Co-Pt-Ni compound CoPt3Ni3 (R3m), (11-20) face, 5.3 Å film / GAM / average DOS within approximately ±0.2 eV of the Fermi level: 1.633 states/eV per atom / DOS spin polarization near EF: -75.61 % / largest local spin magnetic moment μ_spin: 2.091 Bohr magnetons